DFT results

Task: estimate the r²SCAN result for a Li4ZnWO6(010) slab (No. 12).
Answer: E_vac − E_VBM 5.39 eV

Task: estimate the r²SCAN result for CaLa3Ni4 (No. 156).
Answer: cell volume per atom 26.0 Å3/atom

Q: What does r2SCAN+rVV10 give for a LiSn2O3(OH)3(010) slab (No. 62)?
A: The surface formation energy is 0.95 J/m^2.

Task: estimate the r²SCAN result for Hf3Si4AsTe (Pmmn).
Answer: dominant facet family's share of the equilibrium crystal shape (ECS) area 90 %